Computed values

Calculations on tetragonal K₂SeI₂Br₄ [#87] with r2SCAN+rVV10 yield a magnitude of e²qQ/h at the Br site of 354 MHz and a frequency of the uppermost Br NQR line of 177 MHz.

With DFT-r2SCAN, we obtain for orthorhombic CoZnIn [#47] a magnitude of e²qQ/h at the Zn site of 28.0 MHz, a frequency of the uppermost Zn NQR line of 7.98 MHz, an EFG V_zz (In) of 25.3 ×10²¹ V/m², an EFG asymmetry parameter η at the In site of 0.60, a magnitude of e²qQ/h at the In site of 472 MHz and a frequency of the uppermost In NQR line of 76.3 MHz.

With DFT-r2SCAN, we obtain for orthorhombic BaSrAgZn [#38] a magnitude of e²qQ/h at the Sr site of 15.9 MHz, a frequency of the uppermost Sr NQR line of 2.51 MHz, an EFG V_zz (Ag) of -6.50 ×10²¹ V/m², an EFG asymmetry parameter η at the Ag site of 0.30, an EFG V_zz (Zn) of 3.46 ×10²¹ V/m² and an EFG asymmetry parameter η at the Zn site of 0.02.

Calculations on orthorhombic Cr(OH)F [#19] with r2SCAN+U yield a magnitude of e²qQ/h at the O site of 4.91 MHz, a frequency of the uppermost O NQR line of 1.45 MHz, an EFG V_zz (H) of 3.36 ×10²¹ V/m², an EFG asymmetry parameter η at the H site of 0.04, a magnitude of e²qQ/h at the H site of 0.232 MHz and a frequency of the uppermost H NQR line of 0.177 MHz.